Simulation summary

| formula | space group | system | theory | remark | result |
|---|---|---|---|---|---|
| LaYBi2 | R-3m | (11-20) surface, 11.3 Å film | TM | - | calculated band gap 0.00 eV |
| monoclinic Ba₂UCu₂S₅ | C2/m | neutral antisite Cu on the S sublattice (Cu_{S}) (site 1 of 3), 30-atom cell | PBEsol | - | mean outward shift of the defect site's first shell of neighbours 0.095 Å; largest shift of a host atom 0.105 Å |
| cubic Mo₆SnPb | Pm-3 | - | r2SCAN | - | density 11.10 g/cm³; mean distance to the nearest neighbour 2.610 Å; mean distance from Sn to its 12 nearest neighbours 2.858 Å; mean distance from Pb to its 12 nearest neighbours 2.876 Å |
| orthorhombic Cs₅Nb₂S₄Cl₉ | Immm | W-for-Nb substitution (W_{Nb}), 1 in 4 | MN15 | doubtful | calculated widest gap near the Fermi level 2.507 eV; calculated gap between filled and empty levels 2.507 eV |
| Lu₂ZrO₅ | - | film, in (001) orientation,, about 11 Å thick (on the ordered crystal's own axes), with La for the outermost Lu | HSE06 | - | calculated smallest direct gap 3.050 eV |
| trigonal Zr₆CoSe₂ | P31m | neutral Se vacancy (V_{Se}), 27-atom cell | HSE06 | - | density of states within about 0.4 eV of the Fermi level 0.632 states/eV per atom |
| rhombohedral CsSbCl₆ | R-3 | - | r2SCAN | - | lattice constant a 9.694 Å; lattice constant c 8.980 Å |
| Hf2FeIr2CuGa2 | P-4m2 | - | rVV10 | - | density of states within about 0.4 eV of the Fermi level 0.472 states/eV per atom; spin polarisation near the Fermi level 21.87 %; largest spin moment on one atom 0.393 μB |
| cubic MnAuCuAl | F-43m | - | PBEsol | - | lattice constant a 6.092 Å; density 10.06 g/cm³; mean distance to the nearest neighbour 2.638 Å; mean distance from Au to its 8 nearest neighbours 2.638 Å |
| (100) orthorhombic Al₂PAs surface | Pmn2₁ | 5.9 Å film | LDA | - | ionization energy 5.81 eV |
| (010) monoclinic CdZnS₂ surface | Cm | 9.8 Å film | PBEsol+D3 | doubtful: it includes the strain energy of another functional's geometry | surface energy 0.70 J/m2 |
| tetragonal Rh₂ZnIn₂ | P4/mbm | neutral In vacancy (V_{In}), 30-atom cell, from the pure elements | mBEEF | doubtful: it includes the strain energy of another functional's geometry | defect formation energy 1.83 eV |
| (0001) rhombohedral Au₃SnBi₃ surface | R-3 | 11.3 Å film | MS-B86bl | doubtful | density of states within about 0.2 eV of the Fermi level 0.488 states/eV per atom |
| tetragonal Y₂Cu₄AlGe₃ | P-4m2 | Zn-for-Al substitution (Zn_{Al}), 1 in 4 | r2SCAN | - | substitution energy 0.34 eV |
| α-Sn | Fd-3m | Lu substituting for Sn, 12.5% Lu | LDA | - | density of states within about 0.4 eV of the Fermi level 0.661 states/eV per atom |
| trigonal PdAl₆Ge₂ | P31m | neutral antisite Ge on the Al sublattice (Ge_{Al}) (11-fold site), 27-atom cell, from the pure elements | PET-MAD-S 1.6 (machine-learned potential) | - | defect formation energy 0.53 eV |
| rhombohedral YScSe₂ | R-3m | S-for-Se substitution (S_{Se}), 1 in 14 | OFR2 | - | density of states within about 0.4 eV of the Fermi level 0.528 states/eV per atom |
| Hf4Ni3Cu | Pm | - | r2SCAN+rVV10 | - | density of states within about 0.4 eV of the Fermi level 0.630 states/eV per atom |
| Zr3AlS | Cmcm | neutral Zr vacancy (15-fold site), 30-atom cell, from the pure elements | HSE06 | doubtful: it includes the strain energy of another functional's geometry | defect formation energy 3.07 eV |
| tetragonal HfTa₄C₄ | I4/m | - | PET-OMAD-S (machine-learned potential) | - | shear modulus (Hill average) 135.0 GPa; Young's modulus (Hill average) 340.9 GPa; elastic constant C11 445.4 GPa; elastic constant C12 127.9 GPa; elastic constant C13 111.4 GPa; elastic constant C33 571.7 GPa |
| monoclinic Fe₆NiPtB₈ | C2 | - | PBEsol | - | energy of formation -0.35 eV/atom |
| PtNi2Cu3 | Cm | - | PBEsol | - | elastic Debye temperature 369.5 K |
| FePt3Ga | C2/c | - | PET-OMat-S (machine-learned potential) | - | volume 14.8 Å³/atom |
| HfPt₂Au | - | film, in (110) orientation,, about 12 Å thick, with Ag for the outermost Au | PBEsol | - | mean distance to the nearest neighbour 2.732 Å; height between the outermost atoms 10.05 Å; distance from a replaced site to the nearest atom of the rest of the film 2.835 Å |
| BaTeS3 | Pnma | (001) surface, 22.0 Å film | SG4 | doubtful: it includes the strain energy of another functional's geometry | surface energy 0.23 J/m2 |
| HgZn2Te3 | C2 | Ag substituting for Hg, 1 in 4 | r2SCAN | - | substitution energy 0.54 eV |
| monoclinic SrVO₃ | P2₁/m | Bi-for-vanadium substitution (Bi_{V}), 1 in 6 | HSE06 | - | calculated gap between filled and empty levels 1.950 eV; net spin moment of the cell 4 μB; largest spin moment on one atom 0.792 μB |
| Nb2WS6 | C2/m | - | r2SCAN+rVV10+SOC | - | calculated band gap 0.00 eV |
| rhombohedral Au₃Al₂ | R-3m | neutral Au vacancy (V_{Au}) (12-fold site), 35-atom cell, Au-rich | r2SCAN | - | defect formation energy 0.77 eV |
| trigonal TiSn₃NbS₁₀ | P3m1 | neutral Sn vacancy (V_{Sn}) (site 1 of 3), 45-atom cell, from the pure elements | MACE-MPA-0 (machine-learned potential) | doubtful: it includes the strain energy of another functional's geometry | defect formation energy 5.54 eV |
| HfNbN | P4/nmm | - | SG4 | - | volume 13.7 Å³/atom |
| W₂MoS₄Te₂ | - | neutral S vacancy (V_{S}) (site 4 of 4) in a sheet, 27-atom cell | r2SCAN | doubtful | ionization energy 4.50 eV |